Computed values

We ran DFT (r2SCAN) on rhombohedral Ga2Zn15Ca2 (R-3m) and found that its states at the Fermi level is 0.22 per eV per atom.
We ran DFT (r2SCAN) on YbGa2Al2 (I4/mmm) and found that its states at the Fermi level is 0.32 per eV per atom.